DFT results

When the (11-20) facet of trigonal Ni₂CoFe (P-3m1, No. 164) (4.9 Å film) is calculated with EV93, the magnetic moment is 1.54 μB/atom.
When the Cl_O defect (next to 4 Ca) in tetragonal Ru₂Ca₂O₇ (I4₁/amd, No. 141) (1 in 28) is calculated with PBEsol, the ΔE_sub is 0.82 eV.
When a sheet of GaBNP is calculated with SCAN+rVV10, the valence band maximum below the vacuum level is 5.61 eV.
We ran r2SCAN on the V_Ti⁰ defect (site 2 of 3) in tetragonal InIr₄Ti₃ (P4/mmm, No. 123) (32-atom cell, from the pure elements) and found that its defect formation energy is 2.08 eV.
When the (11-20) facet of hexagonal Ni₅Co (P-6m2, No. 187) (3.7 Å film) is calculated with PBEsol, the magnetic moment is 0.94 μB/atom.
When the V_Ni⁰ defect (site 4 of 6) in monoclinic Ni₆Pt₂Ge₃Si₅ (Pm, No. 6) (32-atom cell) is calculated with HSE06, the density of states within about 0.4 eV of the Fermi energy is 0.246 states/eV per atom.
We ran PBEsol+DMFT on a (100) film of Al₈Cu (about 8 Å thick ({110} on the underlying cubic axes), with Co for the outermost Al) and found that its largest long-lived d-shell local moment in the paramagnetic state is 0.592 Bohr magnetons, its highest instantaneous on-site magnetic moment of the d electrons is 1.476 Bohr magnetons and its quasiparticle mass renormalisation is 1.959.
When NbRu2NiAl2 (Amm2) is calculated with LDA, the density of states within about 0.4 eV of the Fermi energy is 0.553 states/eV per atom.